[r²SCAN on r²SCAN+rVV10 geometries] vacant O site at the 180° domain wall lying in the (010) plane of the polar o-phase (Pca2₁) of HfO2, with the tetragonal pattern reversed and the polar layers in register, which is locally Pbca, at +1% biaxial strain across the polar axis, charge +2, defect at (0.25, 0.25, 0.25) of the non-polar parent's cell, 4-fold O site, one defect per 53 Å² of wall, wall moving with oxygen crossing the cation plane (remark: not checked against measurements; uncorrected for its images' field, which can attract the wall): E_b (wall step through the defect, easier direction) = 1.362 eV, harder-direction activation barrier for a domain-wall step across the defect = 1.377 eV, overall energy barrier for the domain wall to pass the defect, easier direction = 1.430 eV, highest overall energy barrier for domain-wall motion past the defect in the harder direction = 1.431 eV